DFT results

## CoGaNiZr (F-43m, No. 216)
DFT (r2SCAN) results
ΔEf: -0.50 eV atom⁻¹

## ThCl4 (I41/amd)
r2SCAN+rVV10 results
ΔEf: -2.58 eV atom⁻¹
experiment: formation enthalpy = -1187.1 kJ/mol (298 K)

## AgPSe2Sr4 (Cmmm, No. 65)
DFT (r2SCAN) results
ΔEf: -1.56 eV atom⁻¹

## Cs3FeO4 (Pnma, No. 62)
r2SCAN+U results
ΔEf: -1.50 eV atom⁻¹

## AuK2LiO2 (P4/mmm, No. 123)
r2SCAN+rVV10 results
ΔEf: -1.24 eV atom⁻¹

## BaTiS3 (Cmc21)
r2SCAN+rVV10 results
ΔEf: -1.98 eV atom⁻¹

## F4HgMoNa2 (I4/mmm, No. 139)
hybrid DFT (HSE06) results
ΔEf: -2.10 eV atom⁻¹

## CsMn2Te2 (Fmmm)
DFT (r2SCAN) results
ΔEf: -0.74 eV atom⁻¹

## Al4Fe5 (I4/mmm, No. 139)
DFT (r2SCAN) results
ΔEf: -0.17 eV atom⁻¹

## cubic antiperovskite AlLa3N
DFT (PBE) results
ΔEf: -0.75 eV atom⁻¹

## BeAl2SeS3 (Imm2)
DFT (PBE) results
ΔEf: -0.97 eV atom⁻¹

## LiO3P (Pbcm, No. 57)
DFT (r2SCAN) results
ΔEf: -2.44 eV atom⁻¹
experiment: LiO3P (monoclinic, P2/c): formation enthalpy = -1254.8 kJ/mol (298 K)

## Br4I2K2Pd (Imm2, No. 44)
r2SCAN+rVV10 results
ΔEf: -1.01 eV atom⁻¹

## BrFGd (R3m, No. 160)
r2SCAN+rVV10 results
ΔEf: -2.74 eV atom⁻¹

## CCa2Hf2Si2 (I4/mmm, No. 139)
DFT (r2SCAN) results
ΔEf: -0.69 eV atom⁻¹

## Ba4Mn2Nb2O11 (C2/m, No. 12)
r2SCAN+U results
ΔEf: -3.00 eV atom⁻¹

## CsMoNaO4 (Pc, No. 7)
r2SCANh results
ΔEf: -2.21 eV atom⁻¹

## Bi3O11Pt3 (Pn-3, No. 201)
DFT (r2SCAN) results
ΔEf: -0.99 eV atom⁻¹

## VCrBe4 (F-43m)
DFT (r2SCAN) results
ΔEf: -0.25 eV atom⁻¹

## CeN3Th (P21/c, No. 14)
DFT (PBEsol) results
ΔEf: -1.45 eV atom⁻¹

## Eu2Hf2O7 (P-4m2, No. 115)
DFT (r2SCAN) results
ΔEf: -3.26 eV atom⁻¹

## BaMnRuSb2 (P4/nmm, No. 129)
DFT (r2SCAN) results
ΔEf: -0.63 eV atom⁻¹

## CuMn2ScSe4 (P42/nmc, No. 137)
DFT (PBE) results
ΔEf: -0.78 eV atom⁻¹

## KNb2F6 (Cc)
DFT (r2SCAN) results
ΔEf: -2.92 eV atom⁻¹

## Cr4Ge2O9 (R32, No. 155)
r2SCAN+U results
ΔEf: -2.13 eV atom⁻¹

## B14Mg5 (P6/mmm, No. 191)
DFT (PBE) results
ΔEf: -0.07 eV atom⁻¹

## Y3Zn (Pm-3m, No. 221)
DFT (r2SCAN) results
ΔEf: 0.00 eV atom⁻¹

## NiRh (I41/amd, No. 141)
DFT (PBE) results
ΔEf: 0.05 eV atom⁻¹

## Li10O15Si2Ti3 (Cmc21, No. 36)
DFT (r2SCAN) results
ΔEf: -2.77 eV atom⁻¹

## cryolite-type CuF6Na3
DFT (r2SCAN) results
ΔEf: -2.53 eV atom⁻¹

## CsSnF3 (Pmmn)
rev-vdW-DF2 results
ΔEf: -2.61 eV atom⁻¹

## ZrNbAl (I4/mmm)
DFT (r2SCAN) results
ΔEf: -0.34 eV atom⁻¹